{"formula": "GaAlSb2", "sg": "P-4m2, No. 115", "case": "Re replacing Ga, atomically ordered alloy", "xc": "HSE06", "upper limit of the stable charge-state range [e]": 1, "lower limit of the stable charge states [e]": 0.00}
{"formula": "gas-phase ion-pair formation e⁻ + TeMe(NiPr2) → TeMe⁻ + NiPr2⁺ (rearranged) + e⁻", "xc": "CCSD(T)//ωB97X-D3(BJ)", "remark": "not checked against measurements", "thermodynamic threshold energy at 0 K [eV]": 4.74}
{"formula": "NbN", "sg": "P-6m2, No. 187", "case": "Sb diffusion by exchange with a vacancy, replacing nitrogen, with a nitrogen-site vacancy as its partner", "xc": "optB86b-vdW on r²SCAN geometries", "remark": "not checked against measurements; a structure wasn't relaxed in its final electronic state; activation energies built on it missed their lab check", "activation energy for migration within the (001) plane [eV]": 3.91, "upper bound on the migration barrier for three-dimensional diffusion [eV]": 4.98, "highest saddle-point energy for solute jumps, relative to the most stable solute–vacancy pair [eV]": 3.91}
{"formula": "an extra Mg atom in amorphous W2N", "case": "relaxed from the largest voids, mean over sites", "xc": "RPBE on r²SCAN geometries", "remark": "the same calculation in r2SCAN missed its lab check; a learned potential made the glass; the glass settled further at some sites; an estimate, as the glass settled further at some sites; single hops understate the barrier to diffusion", "dissolution energy at the saddle point of the lowest-barrier hop, relative to bulk Mg [eV]": 1.61}
{"formula": "NO(ads) on Rh(100)", "case": "surface cell area 1.16 nm²", "xc": "r²SCAN+rVV10//rev-vdW-DF2", "remark": "at best metastable in rev-vdW-DF2; a forced packing, past saturation", "mean energy of adsorption per adsorbed species at 15.5 nm⁻² (more negative = stronger binding, zero = unbound) [eV]": -1.91}
{"formula": "gas-phase dissociation Cu(nacnac)(NCMe)⁺ (rearranged) → Cu(NCMe)⁺ + nacnac", "case": "NCMe: acetonitrile, nacnac: N,N'-dimethyl-2,4-pentanediiminato", "xc": "ωB97M-V//ωB97X-D3(BJ)", "remark": "not checked against measurements", "E_diss at 0 K [eV]": 3.46}
{"formula": "monoclinic HfO2", "sg": "P21/c", "case": "S on O's site next to interstitial H, on the O site with 3 Hf neighbours at a mean 2.08 Å, net spin 0 μB at charge +1 and 1 μB at charge 0", "xc": "DD-r²SCAN", "remark": "one charge is never the lowest (negative U); such values missed their lab check", "vertical excitation energy from the defect level to the CBM, initial charge state 0 [eV]": 1.77}
{"formula": "MgZn7Se8", "sg": "F-43m", "case": "Mo on Zn's site, an ordered alloy, on the 4b site with 4 Se neighbours at a mean 2.47 Å", "xc": "DD-RSH-CAM", "remark": "less sure for a partly filled d or f shell", "(2+/+) thermodynamic transition level above the valence band edge [eV]": 1.04, "(2+/+) thermodynamic transition level below the conduction band edge [eV]": 2.17}
{"formula": "clean Co(0001)", "case": "O atom (in C4O4W; bonded to C, and to Co of the surface) of the adsorbed product of the step W(CO)5* → W(CO)4* + CO* (earlier: W(CO)6 dissociates at its bond to CO), areal coverage of 1.19 per square nanometer", "xc": "r²SCAN ΔSCF on r²SCAN+rVV10 geometries", "remark": "its lab check passed, but had no case like this; the product may have lower forms", "O 1s core-level binding energy relative to EF (calibrated against one experimental peak) [eV]": 531.02}
{"formula": "Mo(N(CH3)2)4 adsorbed on Si-terminated tetragonal MoSi2(112) precovered with 4.8 H per nm²", "case": "1.65 nm² cell", "xc": "r²SCAN+rVV10//rev-vdW-DF2", "remark": "the same calculation in rev-vdW-DF2 missed its lab check on clean surfaces", "energy of adsorption (negative = exothermic) [eV]": -3.53}
{"formula": "Zr-doped Zn2SnO4 (P4122), 12.5% Zr_Zn, 3.1×10²¹ cm⁻³", "case": "neutral dopant in a periodic supercell, site coordinated by 4 O, undoped r2SCAN lattice parameters, site symmetry 1, without SOC", "xc": "r2SCAN", "remark": "not checked against measurements; the host is distorted throughout the cell; another form is close in energy, and other methods may prefer it", "change in VBM energy due to doping, with the host atom cores as reference [eV]": -0.062, "spectral weight PKm(k) of the valence band edge state [%]": 71, "Zr-projected weight of the valence-band edge [%]": 0.2}
{"formula": "anatase TiO2", "sg": "I41/amd", "case": "N on O's site next to Y on Ti's site, charge -1, spin 1/2, about C2v symmetry, nucleus: Y with 5 O at 2.12 to 2.24 Å and 1 N at 2.34 Å, part of the defect, 2.34 Å from the atom with the most spin", "xc": "HSE06", "remark": "this charge is never the stable one; the isotropic part lacks core polarization", "yttrium-89 principal hyperfine coupling closest to zero [MHz]": 1.31, "⁸⁹Y principal hyperfine coupling constant (intermediate in magnitude) [MHz]": 3.50, "⁸⁹Y HFC principal value (largest in magnitude) [MHz]": 3.73}
{"formula": "amorphous In2O3", "case": "O atom (neighbours In at 2.13 Å (which has 4 O), In at 2.16 Å (6 O), In at 2.19 Å (5 O); 2.75 Å from the defect) at interstitial H (charge -1; as H on metal; nearest metals In at 1.8 Å, In at 2.0 Å, In at 3.1 Å, In at 3.2 Å and In at 3.2 Å)", "xc": "LAK ΔSCF on r²SCAN geometries", "remark": "not checked against measurements; a learned potential made the glass; usually not the lowest form at this charge; without the cell's charged background, about 0.2 eV higher per unit of positive charge", "O 1s XPS binding energy shift vs. the mean over O atoms in the defect-free film [eV]": -0.70}
{"formula": "coherent, periodic (110) multilayer of perovskite-phase BaTiO3 and BaZrO3", "case": "sublayers of 1 and 1 cation planes, respectively, stress-free P4mm structure", "xc": "DD-PBE0 on r²SCAN+rVV10 geometries", "remark": "not checked against measurements", "theoretical band gap [eV]": 4.13}
{"formula": "zinc-blende SiGe", "sg": "F-43m, No. 216", "case": "Pd replacing Si, an ordered alloy, charge +1, spin 1/2, about C3v symmetry, nucleus: Ge with 3 Si at 2.39 to 2.42 Å and 1 Pd at 2.45 Å, 4.06 Å from the atom with the most spin, mean of 3 alike", "xc": "PBEsol on HSE06 geometries", "remark": "sensitive to the k-mesh", "integrated spin magnetization in the atom's Voronoi volume [electrons]": 0.033}
{"formula": "Mo/o-Hf0.5Zr0.5O2/Mo stack in short circuit ((001)-oriented Pca2_1 film, (110)-oriented metal)", "case": "8 cation planes, ordered alloy film, bcc Mo strained in-plane to the film, monodomain with abrupt interfaces, P from cubic fluorite, up-polarized (bottom to top), one interstitial O between planes 4 and 5 of cations from the bottom, density one per 79 Å², neutral cell, planes numbered from the interface P points away from", "xc": "r²SCAN+rVV10", "remark": "not checked against measurements", "change in band position relative to the Fermi level in cation plane 1 on introducing the defect [eV]": 0.00, "change in band position relative to the Fermi level in cation plane 2 on introducing the defect [eV]": -0.02, "change in band position relative to the Fermi level in cation plane 3 on introducing the defect [eV]": -0.06, "change in band position relative to the Fermi level in cation plane 4 on introducing the defect [eV]": -0.10, "change in band position relative to the Fermi level in cation plane 5 on introducing the defect [eV]": -0.11, "change in band position relative to the Fermi level in cation plane 6 on introducing the defect [eV]": -0.04}
{"formula": "Q³ α-cristobalite SiO2(101) surface (4.9 SiOH nm⁻²)", "case": "band of the rock of CH3 bonded to O (6 modes per cell) at the reacting site before the step O-Hf(OMe)3* + H2O → O-Hf(OH)(OMe)2* + MeOH (earlier: Hf(OMe)4 monomer binds at O-H and loses OMe as MeOH), cell area 1.6 nm²", "xc": "PBEsol", "remark": "such values missed their lab check in r2SCAN+rVV10", "intensity-weighted band center in the harmonic approximation [cm^-1]": 1133}
{"formula": "HCOO adsorbed on the Ir(111) surface with 1.9 preadsorbed Cp ligands per nm²", "case": "surface cell area 1.61 nm²", "xc": "rev-vdW-DF2", "remark": "the layer has a lower arrangement that the search missed", "d_min(O–Ir), adsorbate O to surface Ir [Å]": 2.14, "d(O–C) in the adsorbate [Å]": 1.27, "d(C–H) in the adsorbate [Å]": 1.11}
{"formula": "the reaction Cu(acac)2* → Cu(acac)* + acac* on Al-terminated θ-CuAl2(001) precovered with 1.1 acac per nm²", "case": "1.83 nm² cell, acac: acetylacetonate", "xc": "RPBE//rev-vdW-DF2", "remark": "the saddle has no imaginary mode on a rigid slab; the clean surface's value is doubtful; it binds differently on the clean surface", "ΔEa,app (covered − clean), with gas-phase reference states [eV]": 0.06}
{"formula": "gas-phase dissociative ionization e⁻ + ScEt3 → ScEt2 + C2H5⁺ + 2 e⁻", "xc": "ωB97M-V//ωB97X-D3(BJ)", "remark": "not checked against measurements", "thermodynamic threshold energy at 0 K [eV]": 10.91}
{"formula": "Al2SbAs", "sg": "P-4m2", "case": "interstitial H, an ordered alloy, with the pure elements as reservoirs", "xc": "rev-vdW-DF2 with HSE06 band edges", "remark": "a lower state may be missing; not checked against measurements", "formation energy (EF = Eg/2) [eV]": 0.99, "most stable charge state with the Fermi level at midgap [e]": -1}
{"formula": "C", "sg": "Fd-3m", "case": "Mo on C's site, charge +1, spin 1/2, about C2v symmetry, nucleus: Mo with 12 C at 1.85 to 2.57 Å, part of the defect and with the most spin", "xc": "HSE06", "remark": "transition-metal guests' couplings missed their lab check; the orbital term is left out, and may be large", "smallest-magnitude principal value of the ⁹⁵Mo hyperfine tensor [MHz]": 28.5, "principal value of A(⁹⁵Mo) second largest in magnitude [MHz]": 29.5, "largest-magnitude principal value of the ⁹⁵Mo hyperfine tensor [MHz]": 116, "⁹⁵Mo isotropic HFCC due to spin polarization of the core electrons [MHz]": 15.1}
{"formula": "freestanding ZrO2 membrane with (010) faces and 6 cation layers, derived from the antipolar orthorhombic Pbca polymorph", "case": "orientation given for a 10.1 × 5.3 × 5.1 Å bulk cell, each surface carrying 2 adsorbed H2O per 51 Å²", "xc": "r²SCAN+rVV10", "remark": "this method missed its lab check; the bare film is only metastable", "reaction energy per H2O taken up by the bare film (negative if exothermic) [eV]": -2.286}
{"formula": "In-Ga-O in the amorphous phase (In:Ga at. ratio 2:1)", "case": "O atom (bonded to 3 In and 1 Ga at 2.10 to 2.36 Å), defect-free quenched configuration #4", "xc": "r2SCAN", "remark": "such values missed their lab check; a learned potential made the glass", "C_Q(¹⁷O) [MHz]": 2.92, "quadrupolar asymmetry parameter ηQ": 0.67}
{"formula": "reaction MoH2Cp2* → MoH2(Cp)* + (Cp)* on Mo(111)", "xc": "r²SCAN+rVV10//rev-vdW-DF2", "remark": "this method puts whole depositions too far uphill; an adsorbate's ring lies on the surface, and has nearly left its metal", "ΔrE for separately adsorbed species [eV]": -0.51}
{"formula": "bare TiN (100) substrate", "case": "C atom (bonded to 3 H and B) of intact adsorbed BMe3, areal coverage of 0.86 per square nanometer", "xc": "r²SCAN ΔSCF on r²SCAN+rVV10 geometries", "remark": "not checked against measurements; the hole is probably overscreened in this small cell", "core-level C 1s binding-energy shift (relative to C bonded to 3 H and B in gaseous BMe3, after adding the adsorbate-free surface's work function) [eV]": -2.44, "final-state (screening) part of the C 1s shift (relative to C bonded to 3 H and B in gaseous BMe3, after adding the adsorbate-free surface's work function) [eV]": -2.39}
{"formula": "gas-phase ligand-exchange reaction TiHI3 + BH3 → TiH2I2 + BH2I", "xc": "collision-limit rate theory on CCSD(T)//ωB97X-D3(BJ)", "remark": "not checked against measurements; no saddle was found, and the real rate may be far lower; the pair may be trapped as a complex", "log10 of an upper limit on the rate constant (cm³ molecule⁻¹ s⁻¹) at 100 °C in the high-pressure limit": -26.0, "log10 of an upper limit on the rate constant (cm³ molecule⁻¹ s⁻¹) at 200 °C in the high-pressure limit": -22.1, "log10 of an upper limit on the rate constant (cm³ molecule⁻¹ s⁻¹) at 300 °C in the high-pressure limit": -19.6, "log10 of an upper limit on the rate constant (cm³ molecule⁻¹ s⁻¹) at 400 °C in the high-pressure limit": -17.7}
{"formula": "the gas-phase dissociation MnCp(CO)(SMe2)⁻ (in loosely held pieces) → Mn(CO)(SMe2) + Cp⁻", "xc": "ωB97M-V//ωB97X-D3(BJ)", "remark": "not checked against measurements; a ground state's spin is unsure; spin-contaminated", "E_diss at 0 K [eV]": 2.23}
{"formula": "heavily germanium-doped BP (F-43m, 2.7×10²¹ dopant atoms/cm³ on 6.25% of the boron sites)", "case": "periodically doped with neutral impurities, r2SCAN cell parameters from before doping, excluding SOC", "xc": "r2SCAN", "remark": "not checked against measurements; the Fermi level is uncertain", "EF − EC [eV]": 0.481}
{"formula": "HfO2/SiO2/Si0.75Ge0.25(001) (channel strained to Si)", "case": "Si dangling bond (backed by one Ge, one O and one Si) with added Br (charge 0; 0.2 Å into the Si0.75Ge0.25 from the Si0.75Ge0.25/SiO2 interface at the channel's upper face; nearest its centre are Si at 1.1 Å, Br at 1.1 Å and O at 2.4 Å) in a stack", "xc": "PBEsol on HSE06 geometries", "remark": "atoms' shifts narrowly missed their lab check; one small model of the interface; the alloy is an ordered stand-in", "initial-state shift in the 2p binding energy of one silicon atom caused by the defect centered 1.1 Å away [eV]": 0.70, "initial-state shift in the 1s binding energy of one oxygen atom caused by the defect centered 2.4 Å away [eV]": 0.21, "initial-state shift in the 2p binding energy of one germanium atom caused by the defect centered 2.7 Å away [eV]": 0.02, "initial-state shift in the 2p binding energy of one silicon atom caused by the defect centered 2.8 Å away [eV]": 0.06, "initial-state shift in the 1s binding energy of one oxygen atom caused by the defect centered 3.0 Å away [eV]": -0.04, "initial-state shift in the 1s binding energy of one oxygen atom caused by the defect centered 3.2 Å away [eV]": -0.07}
{"formula": "AlN", "case": "Be replacing Al complexed with Ca replacing Al, charge -1, spin 1/2, about C1 symmetry, nucleus: Al with 4 N at 1.88 to 1.90 Å, 4.35 Å from the atom with the most spin", "xc": "r²SCAN on HSE06 geometries", "remark": "the isotropic part lacks core polarization", "²⁷Al isotropic hyperfine coupling constant [MHz]": 11.2, "²⁷Al anisotropic hyperfine constant b (A∥ = a + 2b) [MHz]": 3.16}
{"formula": "In-Zn-O in the amorphous phase (In:Zn at. ratio 2:1)", "case": "O atom (bonded to 2 In and 2 Zn; 3.89 Å from the defect) at an O vacancy (charge +2; the missing O was bonded to 4 In; nearest metals In at 2.4 Å, In at 2.4 Å, In at 2.7 Å, In at 2.9 Å and Zn at 3.6 Å)", "xc": "LAK on r²SCAN geometries", "remark": "such values missed their lab check; a learned potential made the glass", "C_Q(¹⁷O) [MHz]": -2.21}